Calculations on ScHfNi in P4/nmm (constrained to the YHfNi lattice) with PBEsol+DMFT yield a largest persistent d-electron local moment in the paramagnet of 0.012 μB, a maximum instantaneous local moment of a d shell of 1.046 μB and a quasiparticle mass enhancement of 1.039.
Calculations on PtNi in R-3m (under biaxial strain of -1% in the (11-20) plane) with PBEsol+DMFT yield a largest persistent d-electron local moment in the paramagnet of 0.503 μB, a maximum instantaneous local moment of a d shell of 1.053 μB and a quasiparticle mass enhancement of 2.288.
With PBEsol+DMFT, we obtain for Ni2Si3 in P63/mmc a largest persistent d-electron local moment in the paramagnet of 0.018 μB, a maximum instantaneous local moment of a d shell of 0.969 μB and a quasiparticle mass enhancement of 1.074.
With PBEsol+DMFT, we obtain for MoVC2 in P63/mmc a largest persistent d-electron local moment in the paramagnet of 0.383 μB, a maximum instantaneous local moment of a d shell of 1.764 μB and a quasiparticle mass enhancement of 1.359.
With PBEsol+DMFT, we obtain for T′-La2CuO4 in I4/mmm (+1% biaxial strain in the (110) plane) (remark: doubtful: the run may have ended in a false, metastable or unconverged electronic or spin state) a largest persistent d-electron local moment in the paramagnet of 0.143 μB, a maximum instantaneous local moment of a d shell of 0.720 μB and a quasiparticle mass enhancement of 1.406.
Calculations on MnIn in P6/mmm (-1% axial strain in the [11-20] direction) with PBEsol+DMFT yield a largest persistent d-electron local moment in the paramagnet of 3.420 μB and a maximum instantaneous local moment of a d shell of 3.589 μB.
Calculations on Ru2SiGe3 in P3m1 (on the lattice of Sn2SiGe3) with PBEsol+DMFT (remark: doubtful: a control may not isolate what it is meant to, or may not be quite as described) yield a largest persistent d-electron local moment in the paramagnet of 0.126 μB, a maximum instantaneous local moment of a d shell of 1.477 μB and a quasiparticle mass enhancement of 1.133.
With PBEsol+DMFT, we obtain for NaLuRuH6 in F-43m ([110], [001] shear strain component = +4.5%) a largest persistent d-electron local moment in the paramagnet of 0.050 μB and a maximum instantaneous local moment of a d shell of 1.280 μB.